DFT results

- MgAg2PbSe4 [I-42m, no. 121]: DFT (PBEsol) E_f -0.35 eV atom⁻¹
- GaAlAsSb [R3m, no. 160], -2% biaxial strain in the (0001) plane: HSE06 hybrid DFT theoretical min. direct gap 0.298 eV
- MgYCu2 [Fm-3m, no. 225]: HISS (remark: without LO-TO splitting) highest phonon wavenumber at q = 0 (without LO–TO splitting) 231 cm^-1
- SrLuCo4Ge4 [Cmmm, no. 65]: DFT (PBEsol) vL (polycrystal) 5.082 km/s, transverse sound velocity vt of the polycrystalline aggregate 2.903 km/s, elastic Debye temperature θD 383.8 K
- Ti3Pt3PbSi2 [Imm2, no. 44]: PET-OMat-S (machine-learned potential) volume per atom 18.4 Å³/atom
- In3Al2P5 [Imm2, no. 44]: r2SCAN+D3(BJ) effective mass of electrons 0.35 mₑ
- Nb2TiSiC4 [P3m1]: vdW-DF3-opt1 theoretical electronic band gap 0.00 eV
- V2RuNiSn2 [I-42d, no. 122], on the lattice of Ta2RuNiSn2: DFT (PBEsol) (remark: without LO-TO splitting) highest phonon wavenumber at q = 0 (without LO–TO splitting) 246 cm^-1